| compound | system | functional | remark | ΔE_elec of reaction [eV] | free energy change of the reaction at 200 °C, 1 bar of each gas [eV] | free energy change of the reaction at 300 °C, 1 bar of each gas [eV] | free energy change of the reaction at 400 °C, 1 bar of each gas [eV] |
|---|---|---|---|---|---|---|---|
| reaction Rh(hfac)(CO)2(g) + 2 CH3CH2OH(g) → Rh(s) + 2 CH2CO(g) + 3/2 C2H2(g) + 4 CO(g) + 6 HF(g) | hfac: hexafluoroacetylacetonate | rev-vdW-DF2 | this method missed its lab check, putting depositions too far uphill | 8.06 | -0.56 | -2.17 | -3.77 |
| reaction Ni(iPr-dad)2(g) + 2 SiH2Cl2(g) → NiSi(s) + SiCl2(g) + 2 CH3CN(g) + 5 C2H2(g) + 2 HCN(g) + 8 H2(g) + 2 HCl(g) | iPr-dad: 1,4-diisopropyl-1,4-diazabutadiene | r2SCAN+rVV10//rev-vdW-DF2 | this method missed its lab check, putting depositions too far uphill | 23.77 | 9.29 | 6.78 | 4.25 |
| reaction Mo(N(CH3)2)4(g) + 2/3 Si3H8(g) → MoSi2(s) + 4 CH3NCH2(g) + 14/3 H2(g) | - | RPBE//rev-vdW-DF2 | this method missed its lab check, putting depositions too far uphill | 0.81 | -4.29 | -5.19 | -6.10 |
| the reaction IrF6(g) + 8 Al(CH3)2Cl(g) → IrAl(s) + 4 Al(CH3)Cl2(g) + 3 Al(CH3)F2(g) + 9 CH3(g) | - | r2SCAN+rVV10//rev-vdW-DF2 | this method missed its lab check, putting depositions too far uphill | -0.89 | -6.17 | -7.10 | -8.02 |